First-principles data

We ran DFT-PBEsol on ilmenite-type LiTaO3 and found that its density is 7.055 g/cm3, its mean NN distance is 1.958 Å, its lattice parameter a is 5.205 Å, its unit-cell edge length c is 14.20 Å and its average distance from Ta to its 6 nearest neighbors is 1.999 Å. Measurements on LiTaO3 (R3c) find a density of 7450 kg/m³ (single crystal, trigonal 3m).
We ran DFT-PBE on Cs4Tl3InI8 (P-3m1) and found that its density is 4.512 g/cm3, its mean NN distance is 3.675 Å, its lattice parameter a is 10.36 Å, its unit-cell edge length c is 9.002 Å, its average distance from Tl to its 6 nearest neighbors is 3.615 Å and its average distance from In to its 6 nearest neighbors is 3.602 Å.